trigonal AlC₃Ti₂W₂ (space group P3m1), +1% uniaxial strain along [0001]; r2SCAN; lattice constant a: 3.041 angstrom; c: 23.95 angstrom; theoretical density: 9.112 g/cm^3; ⟨dNN⟩: 2.215 angstrom; min. C–1NN distance: 2.073 angstrom; longest center-to-vertex distance in the C coordination polyhedron: 2.224 angstrom